association complex formed by Hf(CH3O)4 and Zn(C2H5)2 in the gas phase before they exchange ligands to yield Hf(C2H5)(CH3O)3 and Zn(C2H5)(CH3O), singlet state by PW6B95-D3(BJ)//ωB97X-D3(BJ) (remark: not checked against measurements) => enthalpy relative to the separated reactants at 298 K -43.5 kJ mol⁻¹
CH2CCHNH2 on θ-CuAl2(101), Al/Cu termination by detailed balance with unit sticking on RPBE//rev-vdW-DF2 (remark: the same calculation in rev-vdW-DF2 missed its lab check on binding energies) => log10(k_des/s⁻¹) at 200 °C 7.8, log10(k_des/s⁻¹) at 300 °C 9.7, log10(k_des/s⁻¹) at 400 °C 11.1